Computed values

With RPBE, we obtain for Ge at the Cu Σ11 (113) symmetric tilt GB with [1-10] tilt axis (fcc) (1 solute atom per 0.85 nm²) (remark: the same calculation in r2SCAN missed its lab check) an impurity segregation energy from substitutional solution in bulk copper, energetically most favourable site (negative if bound) of -0.12 eV.